First-principles data

| crystal | theory | remark | hop frequency per pathway along the bottom of the step at 25 °C [s⁻¹] | hop frequency per pathway along the bottom of the step at 100 °C [s⁻¹] | hop frequency per pathway along the bottom of the step at 250 °C [s⁻¹] | hop frequency per pathway along the bottom of the step at 400 °C [s⁻¹] |
|---|---|---|---|---|---|---|
| single Al adatom at an A-type step on Al(111) with Mg in every other edge site | transition-state theory on r2SCAN+rVV10 | this method missed its lab check on barriers; the adatom is metastable, as it's lower once it enters or rearranges the surface; the added element's arrangement is assumed; the prefactor is assumed, and may be tenfold off | 9.3e+06 | 1.2e+08 | 2.4e+09 | 1.2e+10 |
| single Fe adatom at a close-packed step of Nb(110) | transition-state theory on PBEsol | the same calculation in r2SCAN+rVV10 missed its lab check on barriers; the adatom is metastable, as it's lower once it enters or rearranges the surface | 650000 | 1.4e+07 | 4.5e+08 | 3.2e+09 |
| a single Ag adatom at a close-packed step of Au(100) | transition-state theory on r2SCAN+rVV10 | this method missed its lab check on barriers | 2.6e+06 | 4.2e+07 | 1e+09 | 6.1e+09 |
| a single Rh adatom at a close-packed step of Ni(100) | transition-state theory on r2SCAN+rVV10 with RPBE's prefactor | this method missed its lab check on barriers | 1200 | 96000 | 1.4e+07 | 2.2e+08 |
| single adatom of Nb at a step of type A (square microfacet) on Pt(111) | transition-state theory on RPBE with PBEsol's prefactor | the same calculation in r2SCAN+rVV10 missed its lab check on barriers; the adatom is metastable, as it's lower once it enters or rearranges the surface | 0.0017 | 2.2 | 7400 | 680000 |